Calculations on trigonal InGeS3 in P-31m, No. 162 with ensemble Monte Carlo (on r2SCAN's valleys corrected by HSE06) yield a fall of the electrons' velocity between the field of its maximum and twice that field of 33 %, a maximum drift velocity of electrons of 1.449 10⁷ cm/s, a field at which electrons reach 90% of their maximum velocity of 47 kV/cm, an electron mobility along the field by Monte Carlo of 350 cm²/(V s), a field at the electrons' peak velocity of 62 kV/cm and a mean energy of electrons at 100 kV/cm of 0.505 eV.